{"compound": "BrSSb", "space_group": "#62", "system": "(100) in-plane biaxial strain of +2.4%", "method": "PBEsol+D3", "calculated lowest direct band-gap energy E_dir [eV]": 1.642, "observed": "unstrained BrSSb (Pnma): band gap 2.2 eV (single crystal, photoconductivity spectrum)"}
{"compound": "Pb3C2Ge", "space_group": "P3m1", "method": "DFT-PBEsol", "electronic density of states near the Fermi level (within about 0.4 eV) [states/eV per atom]": 0.245}